{"formula": "PtS2", "sg": "No. 164", "measured": "a = 3.55, c = 5.03 Å (CdI2 type (C6)), density 7.66 g/cm³ (298 K)", "xc": "PBE+D3(BJ)", "length of lattice vector a [Å]": 3.583, "c-axis lattice parameter [Å]": 4.654, "D_calc [g/cm3]": 8.318, "mean NN distance [Å]": 2.396, "average interlayer distance d [Å]": 4.654}